DFT results

Compound & Symmetry & Case & Theory & Density of states N(E) averaged over approximately E$_{F}$ ± 0.4 eV [states/eV per atom] & Energy relative to the unstrained structure [meV/atom] & σ$_{uniaxial}$ (tensile > 0) [GPa] \\
\hline
klockmannite copper(II) selenide & No. 194 & uniaxial [0001] strain of +1% & DFT-PBEsol & 0.327 & 0.731 & 1.274 \\